Calculated properties

B3 Re3 V2 (I4cm, no. 108) was studied in r²SCAN, where its mean atomic volume equals 10.8 Å^3/atom.
Ho5In3 (Pbam) was studied in r²SCAN (remark: 4f moments left out), where its magnetization M equals 0.00 μ_B/atom.
Li2ZnSiS4 (Pmn21) was studied in r2SCAN+rVV10, where its mean atomic volume equals 19.0 Å^3/atom.
Lu1 O3 Sm1 (Pnma, no. 62) was studied in PBE, where its formation energy equals -3.37 eV/atom.
Measurements on NaNO2 (Imm2) find a density of 2.168 g/cm³ (body-centered orthorhombic). Within r2SCAN+rVV10, ferroelectric NaNO₂ is found to have a mass density of 2.27 g cm⁻³, a decomposition energy ΔEd (compound minus competing phases) of 31 meV/atom and a cohesive energy (E_coh) of 3.88 eV/atom.
Bi1 Rb2 S4 Y1 (R3̄m, no. 166) was studied in r2SCAN+rVV10, where its magnetization M equals 0.00 μ_B/atom.
Al1 Li1 Se2 (Pmc2₁, no. 26) was studied in HSEsol, where its magnetization M equals 0.00 μ_B/atom.
Within r²SCAN, SrMgSi (Pnma) is found to have a mass density of 3.07 g cm⁻³, a decomposition energy ΔEd (compound minus competing phases) of 13 meV/atom and a cohesive energy (E_coh) of 3.19 eV/atom.
MgTiH4 (P4/mmm) was studied in r²SCAN, where its formation energy equals -0.36 eV/atom.
Within r2SCAN+U, Ca3MnO4 (C2/m) is found to have a formation energy of -2.94 eV/atom.
NaMnO3 (R-3) was studied in r2SCAN+U, where its magnetization M equals 0.40 μ_B/atom.
Within HSE06, KScW2O8 (C2/m) is found to have a theoretical band-gap energy of 4.72 eV.
Within r2SCAN+rVV10, bandylite (CuH₄BO₄Cl) (remark: the magnetic order is undecided) is found to have a largest site-resolved magnetic moment of 0.74 Bohr magnetons, a saturation magnetisation μ_0M_s of 0.00 T and an energy of the lowest non-ferromagnetic order relative to the ferromagnetic state of 0.0 meV per magnetic atom.
Within r²SCAN, C1 Li3 N5 (P1̄, no. 2) is found to have a formation energy of -0.46 eV/atom.
Within r2SCAN+rVV10, C4 Na1 (Cmcm, no. 63) (no spin) is found to have a formation energy of 0.07 eV/atom.
Within r2SCAN+rVV10, Cd1 O3 Te1 (Pnma, no. 62) is found to have a B0 of 88 GPa.